Calculated properties

| Crystal | Space group | System | Theory | Remark | Result |
|---|---|---|---|---|---|
| (021)-oriented CsMnSe<sub>3</sub>Sm surface | Cmcm | top layer a half layer of Sm, then Se, from the bulk band edges | r²SCAN+rVV10 | 4f levels left out | electron affinity 2.08 eV |
| (110)-oriented InNi<sub>2</sub>Sc<sub>2</sub> surface | P4/mbm | top layer a half layer of In, then Sc | DFT (r2SCAN) | - | mean tensile surface stress (τ<sub>11</sub> + τ<sub>22</sub>)/2 1.3 N/m |